crystal  space group  functional  remark  net magnetic moment [μB/atom]
MnS  P-43m  PBE  -  1.25
CaGeF6  Fm-3m  r2SCAN0  -  0.00
Cs3Cr2Cl9  R3m  r2SCAN+U  the magnetic order is undecided  0.00
Al2Ir9Ta4Li5  R3m  PBE  -  0.00
TiNaF5  P21/c  r2SCAN+rVV10  -  0.00
tetragonal scheelite VBiO4  -  r2SCAN+rVV10  -  0.00
V2Fe2O5F3  Pm  r2SCAN+U  the magnetic order is undecided  0.58
Pb3Pd9Li8  R-3m  PBE  -  0.00
scheelite VLuO4  -  PBE  -  0.00
ReTi3  Fm-3m  r2SCAN  -  0.63
tetragonal TaO5P  -  r2SCAN  -  0.00
Ga7Cu2Mn11  P4/mmm  r2SCAN  the magnetic order is undecided  0.18
V2FeNiLiO8  P1  r2SCAN+U  -  0.00
GaMg4LiO6  Fmmm  HSE06  -  0.00
TlBF4  F-43m  HSE06  -  0.00
Li2CN2  I4/mmm  HSE06  -  0.00